{"formula": "SiGe₂N₄", "sg": "No. 11", "case": "+1% biaxial strain in the (001) plane", "xc": "r²SCAN", "energy relative to the unstrained structure [meV/atom]": 2.724, "mean in-plane stress (negative in compression) [GPa]": 3.968}
{"formula": "matlockite-type SrFCl", "xc": "PW91", "electron effective mass m* [mₑ]": 0.57}
{"formula": "K₃SbTe₄", "sg": "No. 161", "xc": "MACE-MPA-0 (machine-learned potential)", "remark": "doubtful", "volume [Å³ per atom]": 41.7}
{"formula": "PbHgPt₁₀Si₂", "sg": "No. 47", "case": "-1.5% biaxial strain in the (100) plane", "xc": "LDA", "density of electronic states g(E) within roughly 0.4 eV on either side of the Fermi level [states/eV per atom]": 0.443}
{"formula": "TiZrHfSiO₈", "sg": "No. 119", "xc": "GW (G0W0@PBE)", "computed smallest valence-to-conduction band gap at the same k-point [eV]": 5.851}
{"formula": "HfTiCN", "sg": "No. 123", "case": "-1% biaxial strain in the (001) plane", "xc": "GGA-PBE", "frequency of the lowest Γ-point optical mode (negative values denote imaginary frequencies) [1/cm]": 221.1}
{"formula": "BiMn₂CuSe₄", "sg": "No. 8", "case": "-1% uniaxial strain along [010]", "xc": "GGA-PBEsol", "remark": "doubtful: the gap is so narrow that the bands may be inverted", "electron effective mass m* [mₑ]": 0.76}
{"formula": "Sn₇S₂Se₅", "sg": "No. 12", "xc": "PET-MAD-S 1.6 (machine-learned potential)", "frequency of the lowest Γ-point optical mode (negative values denote imaginary frequencies) [1/cm]": -60.09}
{"formula": "SiGeC₁₄", "sg": "No. 44", "case": "+1.5% biaxial strain in the (001) plane", "xc": "GGA-PBE", "cell parameter a [Å]": 5.454, "b-axis lattice constant [Å]": 5.536, "length of lattice vector c [Å]": 7.723, "density [g/cm³]": 3.829, "average nearest-neighbour interatomic distance [Å]": 1.609, "shortest C–neighbor distance in the first coordination shell [Å]": 1.534}
{"formula": "Ni₃RuSiGe₃", "sg": "No. 6", "xc": "MACE-MPA-0 (machine-learned potential)", "formation energy [eV atom⁻¹]": -0.35}
{"formula": "wurtzite CdS", "sg": "No. 186", "xc": "GGA-PBEsol", "computed VBM–CBM gap [eV]": 1.27, "expt.": "band gap = 2.42 eV (hexagonal)"}
{"formula": "Ni₄SiGe₃", "sg": "No. 6", "case": "+0.8% biaxial strain in the (010) plane", "xc": "GGA-PBE", "largest Si–ligand distance in the first coordination shell [Å]": 2.464, "relative change in the (010) interplanar spacing [%]": -0.935}
{"formula": "SnSTe", "sg": "No. 156", "case": "at 2 GPa", "xc": "PBE+D3(BJ)", "density of electronic states g(E) within roughly 0.4 eV on either side of the Fermi level [states/eV per atom]": 0.404}
{"formula": "ZnMnO₂", "sg": "No. 156", "case": "spins alternating (0001) planes", "xc": "PBE+U", "maximum site-projected spin moment [μ_B]": 4.467}
{"formula": "PBr₃", "sg": "No. 173", "xc": "SevenNet-l3i5+D3(BJ) (machine-learned potential)", "volume [Å³ per atom]": 33.7}
{"formula": "GeSc₂Se₂Te₂", "sg": "No. 44", "xc": "GGA-PBEsol", "volume [Å³ per atom]": 25.3}
{"formula": "InScN₂", "sg": "No. 156", "case": "+1.5% biaxial strain in the (0001) plane, other dimensions held", "xc": "GGA-PBE", "energy relative to the unstrained structure [meV/atom]": 6.534, "mean in-plane stress (negative in compression) [GPa]": 4.356}
{"formula": "Fe₂LaSrO₆", "sg": "No. 123", "case": "+2% uniaxial strain along [001]", "xc": "GGA-PBEsol", "mean transverse normal strain [%]": -0.526}
{"formula": "ReMoS₂Te₂", "sg": "No. 156", "case": "+0.8% uniaxial strain along [0001]", "xc": "PBE+D3(BJ)", "cell parameter a [Å]": 3.279, "length of lattice vector c [Å]": 12.98, "density [g/cm³]": 8.265, "average nearest-neighbour interatomic distance [Å]": 2.506, "shortest Re–neighbor distance in the first coordination shell [Å]": 2.362, "largest Re–ligand distance in the first coordination shell [Å]": 2.362}
{"formula": "Rh", "sg": "No. 225", "xc": "LAK", "bulk modulus B0 [GPa]": 222, "expt.": "bulk modulus = 270.4 GPa (300 K)"}
{"formula": "CuInSb", "sg": "I4mm", "xc": "rev-vdW-DF2", "remark": "doubtful", "density of electronic states g(E) within roughly 0.2 eV on either side of the Fermi level [states/eV per atom]": 0.423, "mean magnitude of the group velocity on the Fermi surface [10⁵ m/s]": 8.603}
{"formula": "Mn₂SSe", "sg": "No. 21", "case": "+1.12% shear strain between [001] and [100]", "xc": "RPBE", "magnetic moment [μB/atom]": 0.00}
{"formula": "La₅Si₃", "sg": "No. 193", "xc": "GGA-PBEsol", "density of electronic states g(E) within roughly 0.4 eV on either side of the Fermi level [states/eV per atom]": 1.070}
{"formula": "TiGeSi", "sg": "No. 22", "case": "+3% uniaxial strain along [100]", "xc": "GGA-PBEsol", "cell parameter a [Å]": 5.028, "b-axis lattice constant [Å]": 8.350, "length of lattice vector c [Å]": 8.565, "density [g/cm³]": 5.489, "average nearest-neighbour interatomic distance [Å]": 2.576, "shortest Si–neighbor distance in the first coordination shell [Å]": 2.575}
{"formula": "HfAu", "sg": "Pm-3m", "case": "on the lattice of HfCu", "xc": "GGA-PBEsol", "average nearest-neighbour interatomic distance [Å]": 2.771, "average of the 8 shortest interatomic distances from the Au site [Å]": 2.771}
{"formula": "InScSi₂O₇", "sg": "No. 5", "case": "+1.5% shear strain between [010] and [001]", "xc": "GGA-PBE", "electron effective mass m* [mₑ]": 0.54}
{"formula": "AlY₂InN₄", "sg": "No. 115", "xc": "GGA-PBEsol", "volume [Å³ per atom]": 14.7}
{"formula": "Ni₃PtGeSi₃", "sg": "No. 6", "xc": "MACE-MPA-0 (machine-learned potential)", "volume [Å³ per atom]": 13.3}
{"formula": "Cu₅Cl₄Br", "sg": "No. 139", "xc": "PET-OMat-S (machine-learned potential)", "formation energy [eV atom⁻¹]": -0.32}
{"formula": "Ti₂RuBiO₆", "sg": "No. 146", "xc": "r²SCAN", "density of electronic states g(E) within roughly 0.2 eV on either side of the Fermi level [states/eV per atom]": 0.321}
{"formula": "ZnCdTe₂", "sg": "No. 156", "xc": "r²SCAN", "remark": "doubtful: it includes the strain energy of another functional's geometry", "formation energy [eV atom⁻¹]": -0.54}
{"formula": "Ge₂CO₂", "case": "2D form", "xc": "PBE+D3(BJ)", "CBM depth below vacuum [eV]": 5.79}